DFT results

| Crystal | System | Theory | Remark | Cu 2p3/2 binding energy (referenced to the Fermi level, calibrated to one measured line) [eV] | Cu 2p3/2 chemical shift referenced to the substrate's own Cu 2p3/2 line [eV] | Initial-state part of BE(Cu 2p3/2) − BE(substrate Cu 2p3/2) [eV] | Final-state term of ΔEB(Cu 2p3/2) relative to the substrate peak [eV] |
|---|---|---|---|---|---|---|---|
| bare Cu(111) | surface Cu atom (bonded to 9 Cu, and to Cl of the adsorbate; level with the adsorbate-free surface's top heavy atom; one of 2 alike) beside intact adsorbed SiCl3, coverage 1.14 per nm² | r2SCAN ΔSCF on r2SCAN+rVV10 geometries | its lab check passed, but had no case like this | 932.61 | -0.19 | -0.32 | 0.13 |